Simulation summary

formula, system, method, remark, preferred charge state with EF at the top of the valence band of orthorhombic Hf₀.₅Zr₀.₅O₂ [e], thermodynamically stable charge state at EF = E_CBM of orthorhombic Hf₀.₅Zr₀.₅O₂ [e]
"H interstitial (H_i) near the interface, o-Hf₀.₅Zr₀.₅O₂(100) on a-SiO₂", "4.0 Å into the orthorhombic Hf0.5Zr0.5O2 from interface 2, bonded to 1 O at charge +1, bonded to 2 Hf + 1 Zr at charge -1", HSE06 hybrid DFT, one site in one model; shallow levels aren't counted, 1, -1
vacant O site near the interface of orthorhombic-phase Hf₀.₅Zr₀.₅O₂(100) on amorphous Al₂O₃, "site in the amorphous Al₂O₃ film, 0.0 Å off interface 1, bonds to 2 aluminum, 1 hafnium and 1 zirconium", HISS, one site in one model; shallow levels aren't counted; a lower structure may be missing, 2, -1